VTl₂F₄ in I4/mmm
functional: PET-OMat-S (machine-learned potential)
elastic stiffness coefficient c44: 1.33 GPa
ν_VRH: 0.401

CuInS₂ in R3m
functional: DFT (PBEsol)
elastic stiffness coefficient c44: 15.97 GPa
ν_VRH: 0.355
polycrystalline longitudinal elastic wave velocity vl: 4.573 km s⁻¹
transverse sound velocity vt of the polycrystalline aggregate: 2.167 km s⁻¹
Debye temperature ΘD from the average sound velocity: 264.1 K
lab value: CuInS2 (chalcopyrite, I-42d): Debye temperature = 273 K (low-temperature limit, T to 0 K)

HfTi3C2N2 in P4/mmm
functional: GFN1-xTB (tight binding)
elastic stiffness coefficient c44: 115.9 GPa
ν_VRH: 0.269
polycrystalline longitudinal elastic wave velocity vl: 7.098 km s⁻¹
transverse sound velocity vt of the polycrystalline aggregate: 3.991 km s⁻¹
Debye temperature ΘD from the average sound velocity: 612.9 K

ordered In₁.₅Ga₀.₅NAs in P3m1
functional: PET-MAD-S 1.6 (machine-learned potential)
elastic stiffness coefficient c44: 34.11 GPa
ν_VRH: 0.303
empirical Vickers hardness estimate: 5.927 GPa
polycrystalline longitudinal elastic wave velocity vl: 4.769 km s⁻¹
transverse sound velocity vt of the polycrystalline aggregate: 2.534 km s⁻¹
Debye temperature ΘD from the average sound velocity: 310.0 K

ordered Sn₀.₃Si₀.₇ in I4̄m2
functional: MACE-MPA-0 (machine-learned potential)
elastic stiffness coefficient c44: 24.15 GPa
ν_VRH: 0.352
empirical Vickers hardness estimate: 3.613 GPa
polycrystalline longitudinal elastic wave velocity vl: 5.254 km s⁻¹
transverse sound velocity vt of the polycrystalline aggregate: 2.511 km s⁻¹
Debye temperature ΘD from the average sound velocity: 290.7 K

Mg₃BN₃ in P4/mmm
functional: PET-OMat-S (machine-learned potential)
elastic stiffness coefficient c44: 33.75 GPa
ν_VRH: 0.291
polycrystalline longitudinal elastic wave velocity vl: 8.173 km s⁻¹
transverse sound velocity vt of the polycrystalline aggregate: 4.434 km s⁻¹
Debye temperature ΘD from the average sound velocity: 664.1 K

La₄Ga₂O in I4/mmm
functional: SevenNet-0 (machine-learned potential)
elastic stiffness coefficient c44: 4.30 GPa
ν_VRH: 0.408
polycrystalline longitudinal elastic wave velocity vl: 3.599 km s⁻¹
transverse sound velocity vt of the polycrystalline aggregate: 1.420 km s⁻¹
Debye temperature ΘD from the average sound velocity: 158.0 K

ScIn₅N₆ in P4̄m2
functional: DFT (PBEsol)
elastic stiffness coefficient c44: 73.55 GPa
ν_VRH: 0.340
polycrystalline longitudinal elastic wave velocity vl: 5.643 km s⁻¹
transverse sound velocity vt of the polycrystalline aggregate: 2.781 km s⁻¹
Debye temperature ΘD from the average sound velocity: 375.4 K

ordered Ta₀.₅Nb₁.₅CP in P3m1
functional: PET-MAD-S 1.6 (machine-learned potential)
elastic stiffness coefficient c44: 163.6 GPa
ν_VRH: 0.255
polycrystalline longitudinal elastic wave velocity vl: 6.662 km s⁻¹
transverse sound velocity vt of the polycrystalline aggregate: 3.820 km s⁻¹
Debye temperature ΘD from the average sound velocity: 528.6 K

KNa₂Au₃Sb₂ in R3̄m
functional: PET-OMAD-S (machine-learned potential)
elastic stiffness coefficient c44: 18.31 GPa
highest phonon frequency at q = 0 for the cell used in the calculation: 198.9 cm⁻¹
ν_VRH: 0.291
polycrystalline longitudinal elastic wave velocity vl: 2.562 km s⁻¹
transverse sound velocity vt of the polycrystalline aggregate: 1.391 km s⁻¹
Debye temperature ΘD from the average sound velocity: 156.8 K

Sr₃PCl₃ in Pm3̄m
functional: BEEF-vdW
elastic stiffness coefficient c44: 16.40 GPa
ν_VRH: 0.226
polycrystalline longitudinal elastic wave velocity vl: 4.586 km s⁻¹
transverse sound velocity vt of the polycrystalline aggregate: 2.729 km s⁻¹
Debye temperature ΘD from the average sound velocity: 282.7 K

BaLiSn in P6₃/mmc
functional: MACE-MPA-0 (machine-learned potential)
elastic stiffness coefficient c44: 16.22 GPa
ν_VRH: 0.099
polycrystalline longitudinal elastic wave velocity vl: 2.562 km s⁻¹
transverse sound velocity vt of the polycrystalline aggregate: 1.709 km s⁻¹
Debye temperature ΘD from the average sound velocity: 171.9 K

Nb2Pb in I4/mmm
functional: PET-OMat-S (machine-learned potential)
elastic stiffness coefficient c44: 69.84 GPa
ν_VRH: 0.296
polycrystalline longitudinal elastic wave velocity vl: 4.444 km s⁻¹
transverse sound velocity vt of the polycrystalline aggregate: 2.392 km s⁻¹
Debye temperature ΘD from the average sound velocity: 291.4 K

CaRuCu₂ in R3m
functional: PET-OMat-S (machine-learned potential)
elastic stiffness coefficient c44: 9.80 GPa
ν_VRH: 0.310

Sn₃Si₄C₃ in R3m
functional: PET-OMat-S (machine-learned potential)
elastic stiffness coefficient c44: 39.96 GPa
ν_VRH: 0.281

Hf₂Ta₃Pt in R3̄m
functional: PET-OMat-S (machine-learned potential)
elastic stiffness coefficient c44: 60.64 GPa
ν_VRH: 0.352
polycrystalline longitudinal elastic wave velocity vl: 3.852 km s⁻¹
transverse sound velocity vt of the polycrystalline aggregate: 1.840 km s⁻¹
Debye temperature ΘD from the average sound velocity: 229.4 K

CmNi₂ in Fd3̄m
functional: r2SCAN meta-GGA
remark: not the ground state
elastic stiffness coefficient c44: 54.63 GPa
maximum local spin moment: 6.724 μ_B
ν_VRH: 0.338
polycrystalline longitudinal elastic wave velocity vl: 3.796 km s⁻¹
transverse sound velocity vt of the polycrystalline aggregate: 1.878 km s⁻¹
Debye temperature ΘD from the average sound velocity: 253.2 K

Hf4CoP in I422
functional: PET-OMat-S (machine-learned potential)
elastic stiffness coefficient c44: 58.15 GPa
ν_VRH: 0.329
polycrystalline longitudinal elastic wave velocity vl: 4.012 km s⁻¹
transverse sound velocity vt of the polycrystalline aggregate: 2.027 km s⁻¹
Debye temperature ΘD from the average sound velocity: 258.6 K

ZnTiTeO₆ in P312
functional: SevenNet-0 (machine-learned potential)
elastic stiffness coefficient c44: 25.19 GPa
ν_VRH: 0.347
polycrystalline longitudinal elastic wave velocity vl: 5.552 km s⁻¹
transverse sound velocity vt of the polycrystalline aggregate: 2.685 km s⁻¹
Debye temperature ΘD from the average sound velocity: 396.9 K

HgGaSbTe in R3m
functional: PET-MAD-S 1.6 (machine-learned potential)
elastic stiffness coefficient c44: 17.83 GPa
ν_VRH: 0.307
polycrystalline longitudinal elastic wave velocity vl: 3.198 km s⁻¹
transverse sound velocity vt of the polycrystalline aggregate: 1.686 km s⁻¹
Debye temperature ΘD from the average sound velocity: 176.7 K

Cd2Zn3S4Se in I-4m2
functional: MACE-MPA-0+D3(BJ) (machine-learned potential)
elastic stiffness coefficient c44: 16.98 GPa
ν_VRH: 0.379
polycrystalline longitudinal elastic wave velocity vl: 4.384 km s⁻¹
transverse sound velocity vt of the polycrystalline aggregate: 1.936 km s⁻¹
Debye temperature ΘD from the average sound velocity: 231.5 K

Hf₂Ta₂CN₃ in P4mm
functional: PET-OMat-S (machine-learned potential)
elastic stiffness coefficient c44: 90.64 GPa
ν_VRH: 0.291
polycrystalline longitudinal elastic wave velocity vl: 5.638 km s⁻¹
transverse sound velocity vt of the polycrystalline aggregate: 3.060 km s⁻¹
Debye temperature ΘD from the average sound velocity: 452.2 K

NbMoVCrC2 in P4mm
functional: MACE-MPA-0 (machine-learned potential)
elastic stiffness coefficient c44: 106.9 GPa
ν_VRH: 0.285
polycrystalline longitudinal elastic wave velocity vl: 7.857 km s⁻¹
transverse sound velocity vt of the polycrystalline aggregate: 4.308 km s⁻¹
Debye temperature ΘD from the average sound velocity: 631.0 K

Cs3PS3 in R3m
functional: SevenNet-l3i5 (machine-learned potential)
elastic stiffness coefficient c44: 3.88 GPa
ν_VRH: 0.318
polycrystalline longitudinal elastic wave velocity vl: 2.609 km s⁻¹
transverse sound velocity vt of the polycrystalline aggregate: 1.347 km s⁻¹
Debye temperature ΘD from the average sound velocity: 134.0 K